First-principles data

Within r2SCAN+rVV10, NaCaHO (space group Pm) is found to have a density of 2.44 g/cm³, an energy above competing phases of 24 meV/atom and a cohesive energy of 3.90 eV/atom. Co2AlSi3 (space group Pn-3m) was studied in DFT-r2SCAN, where its density equals 4.88 g/cm³, its energy above competing phases equals 41 meV/atom, its cohesive energy equals 4.88 eV/atom and its states at Fermi level equals 0.38 per eV per atom. Within RPBE, the (101) facet of CoYSi (space group #62) (remark: on (101), next to Co, Si and Y) is found to have a barrier to splitting adsorbed N2 in RPBE of 1.03 eV, a transition-state energy for splitting N2 in RPBE of 0.00 eV and an energy of N2's fragments side by side in RPBE of -0.88 eV. SrBaGeO₄ (space group #19) was studied in DFT-r2SCAN, where its density equals 5.47 g/cm³, its energy above competing phases equals -13 meV/atom and its cohesive energy equals 5.47 eV/atom. Cr2Mo3O12 (space group C2/c) was studied in DFT-r2SCAN, where its formation energy equals -2.20 eV/atom. The (121) surface of Li5Au6Al (space group P2/m) was studied in DFT-r2SCAN, where its work function equals 3.98 eV. Sc3TiC2 (space group P63/mmc) was studied in DFT-r2SCAN, where its density equals 3.52 g/cm³, its cohesive energy equals 5.88 eV/atom and its states at Fermi level equals 0.305 per eV per atom. HfAlAcCaO₆ (space group #4) was studied in DFT-r2SCAN, where its density equals 7.71 g/cm³ and its cohesive energy equals 6.85 eV/atom.